First-principles data

Calculations on CuS2 (C2/m) (metal: Na, role: cathode) with r2SCAN+rVV10 yield a mean Na half-cell voltage on discharge to 1.5 V of 1.90 V, a capacity for sodium uptake on discharge to 1.5 V of 577 mAh/g and a volumetric change when discharged against sodium to a 1.5 V cut-off of 135 %.